| Crystal | Symmetry | Method | Incompressibility [GPa] |
|---|---|---|---|
| KLi$_{4}$AlO$_{4}$ | P2$_{1}$/c, #14 | DFT-r2SCAN | 68 |
| SrPd$_{3}$ | R$\bar{3}$m, #166 | DFT-r2SCAN | 104 |
| Ba2CuAuSb2 | P-6m2 | r2SCAN+rVV10 | 52 |
| Eu2(C2O4)(HPO3)2·4H2O | P-1 | DFT-r2SCAN | 42 |
| La$_{3}$SnO$_{3}$ | C2/m, #12 | DFT-r2SCAN | 82 |
| Ag$_{8}$Sb$_{5}$As$_{3}$S$_{16}$ | P1, #1 | DFT-r2SCAN | 41 |
| YCuSi | I4$_{1}$md, #109 | DFT-r2SCAN | 104 |
| BaSe2 | C2/c | r2SCAN+rVV10 | 35 |